DFT results

BiSb (P2/c) by DFT-PBEsol → unit-cell parameter a 4.550 Å, unit cell dimension b 8.869 Å, c 7.675 Å, calculated density 8.486 g/cm^3, mean nearest-neighbour distance 2.966 Å, lattice parameter β (conventional cell) 123.3 degrees; vs measured: BiSb (R-3m): density = 8.392 g/cm³ (284.15 K, specific gravity of Bi-Sb alloy)